Calculated properties

Task: estimate the SevenNet-l3i5 (machine-learned potential) result for Al5NiPtRu3 [P4mm].
Answer: energy of formation -0.78 eV per atom

Task: estimate the r²SCAN result for ZnPtCoTi [I-4m2].
Answer: density of states within about 0.4 eV of the Fermi level 0.325 states/eV per atom and largest spin moment on one atom 1.519 μB

Task: estimate the LDA result for Pd2PtMn [P4/mmm].
Answer: net moment 1.01 μB per atom

Task: estimate the BEEF-vdW result for PtFe3 [Pm-3n] (collinear up-up-down state).
Answer: net moment 0.83 μB per atom
As measured, PtFe3 (Cu3Au (L1_2) type, ordered, Pm-3m) has a saturation moment per atom of 2.2 μB (extrapolated to 0 K, magnetization).

Q: What does GGA-PBEsol give for Ga2In [I4/mmm] (biaxially strained by +3% in the (001) plane) (remark: doubtful: the k-mesh, or the interpolation on it, may be too coarse)?
A: The energy relative to the unstrained cell is 9.174 meV/atom and the mean in-plane stress, positive in tension is 2.046 GPa.

Task: estimate the LDA result for TiCo4Al3 [I4/mmm] (at 9 GPa).
Answer: net moment 0.00 μB per atom

Q: What does r2SCAN+D3(BJ) give for Ge3SSe3Te2 [P3m1] (biaxially strained by -3.6% in the (0001) plane)?
A: The strain normal to the (0001) plane is 3.406 %.

Task: estimate the rSCAN result for InSc2Se [R3m].
Answer: density of states within about 0.2 eV of the Fermi level 0.625 states/eV per atom and mean Fermi velocity 3.485 10⁵ m/s